crystal	symmetry	system	theory	remark	result
Hg2STe	#59	-	PBE	doubtful: it includes the strain energy of another functional's geometry	ΔEf 0.05 eV per atom
SnGe3	#160	-0.5% (0001) biaxial strain	PBEsol	-	out-of-plane strain normal to (0001) 0.234 %
WTe2	-	2D sheet	RPBE	without LO-TO splitting	highest-frequency Γ mode without LO–TO splitting 235 cm-1
Ge2SiN4	#9	-	GLLB-SC	doubtful	hole effective mass mh* harmonically averaged over directions 1.464 m_e